First-principles data

- low quartz (silicon dioxide), (B_Si–Al_Si) defect complex, charge -1, C1 symmetry, local vibrational mode: the only one, in a phonon gap: r2SCAN (remark: may lie within the host's longitudinal optical band) proportion of the vibrational mode's kinetic energy localised on the boron of the defect 0.48, fraction of the mode's kinetic energy on a nearby Si atom (larger contribution of 2 such atoms) 0.21, KE(O)/KE(mode) for O at 1.44 Å from defect B (higher ratio of 2 such atoms) 0.07, normalised kinetic energy distribution (KED) weight of the Si atom contributing less to the mode out of 2 nearby 0.07, fractional contribution to the mode's kinetic energy from the smaller contributor of 2 oxygen atoms 1.44 Å from the defect's boron 0.03, angle of the mode eigenvector to the crystallographic c axis at the defect's boron atom 68 deg
- Si (silicon), (F_i–v_Si) defect complex, charge -1, Cs symmetry, local vibrational mode: the only one, mainly a stretch of Si-F: r2SCAN (remark: the ground state's spin is unsure) proportion of the vibrational mode's kinetic energy localised on the fluorine of the defect 0.58, fractional contribution to the mode kinetic energy from a Si neighbour 1.62 Å away from the F of the defect 0.41, angle between ⟨111⟩ and the displacement of the defect F atom 4 deg